Calculated properties

| crystal | symmetry | case | theory | result |
|---|---|---|---|---|
| La6SnBi | #123 | neutral La monovacancy (next to 4 Bi and 8 La), calculated in a cell of 32 atoms | LDA | DOS within ~0.4 eV of E_F 1.179 states/eV per atom |
| Nb2MoRu | #123 | neutral Nb antisite on the Ru site, calculated in a cell of 32 atoms | r²SCAN | mean outward NN displacement Δr around the defect 0.015 Å; maximum displacement of a host atom from its unrelaxed position 0.027 Å |
| YZnSn | #194 | Bi at the Sn position, 1 out of 12 | HSE06 | DOS within ~0.4 eV of E_F 0.185 states/eV per atom |
| CdZnIn4O8 | #160 | - | r²SCAN | lattice constant a 6.459 Å; lattice constant c 15.42 Å |